[PBE0-D3(BJ)//ωB97X-D3(BJ)] gas-phase dissociative ionization e⁻ + CHCl=CHCl → CHClCH + Cl⁺ + 2 e⁻, parent molecule: (Z)-1,2-dichloroethylene: thermochemical threshold Eth(0 K) = 17.00 eV
[CCSD(T)//ωB97X-D3(BJ)] electron-impact ion-pair formation from gas-phase SnI4 giving SnI3⁺ and I⁻ (remark: not checked against measurements): thermochemical threshold Eth(0 K) = 6.94 eV
[ωB97M-V//ωB97X-D3(BJ)] the gas-phase dissociative ionization e⁻ + TaH2F2 → TaHF2⁺ + H + 2 e⁻ (remark: not checked against measurements): thermochemical threshold Eth(0 K) = 11.21 eV
[ωB97M-V//ωB97X-D3(BJ)] the gas-phase dissociative electron attachment e⁻ + Hf(NCO) → Hf + NCO⁻ (remark: not checked against measurements; an atom's spin-orbit lowering may be too small): thermochemical threshold Eth(0 K) = 1.75 eV
[B2GP-PLYP-D3(BJ)//ωB97X-D3(BJ)] gas-phase electron-impact dissociative ionization CoF(CO)2 + e⁻ → CO⁺ + CoF(CO) + 2e⁻ (remark: not checked against measurements; spin-contaminated): thermochemical threshold Eth(0 K) = 14.61 eV
[B2GP-PLYP-D3(BJ)//ωB97X-D3(BJ)] gas-phase dissociative electron attachment e⁻ + PdCp(NH2) → PdCp + NH2⁻ (remark: not checked against measurements; a structure keeps a stray imaginary mode): thermochemical threshold Eth(0 K) = 1.80 eV
[B2GP-PLYP-D3(BJ)//ωB97X-D3(BJ)] gas-phase dissociative electron attachment e⁻ + InMe2(CH2SiMe3) → InMe(CH2SiMe3) + CH3⁻ (remark: not checked against measurements): thermochemical threshold Eth(0 K) = 2.68 eV
[r2SCAN-D4//ωB97X-D3(BJ)] the gas-phase dissociative electron attachment e⁻ + Sb(NH2)3 → Sb(NH2)2⁻ + NH2 (remark: not checked against measurements): thermochemical threshold Eth(0 K) = 1.94 eV
[PBE0-D3(BJ)//ωB97X-D3(BJ)] gas-phase ion-pair formation e⁻ + MoO2EtCl → Mo(O)EtCl⁺ + O⁻ + e⁻ (remark: not checked against measurements): thermochemical threshold Eth(0 K) = 12.37 eV
[ωB97M-V//ωB97X-D3(BJ)] the gas-phase ion-pair formation e⁻ + GeMeEt → GeMe⁺ + C2H5⁻ + e⁻ (remark: not checked against measurements): thermochemical threshold Eth(0 K) = 9.69 eV
[r2SCAN-D4//ωB97X-D3(BJ)] gas-phase DEA reaction GeOBr + e⁻ → GeBr + O⁻ (remark: not checked against measurements): thermochemical threshold Eth(0 K) = 2.83 eV
[B2GP-PLYP-D3(BJ)//ωB97X-D3(BJ)] gas-phase ion-pair formation e⁻ + SnMe3(iPr) → SnMe3⁻ + iPr⁺ + e⁻ (remark: not checked against measurements): thermochemical threshold Eth(0 K) = 8.41 eV